WC gives ordered Hf0.5Ti0.5N [#123] (at 10 GPa) a density of electronic states g(E) within roughly 0.2 eV on either side of the Fermi level of 0.374 states/eV per atom and a Fermi-surface average of vF of 7.939 10⁵ m/s.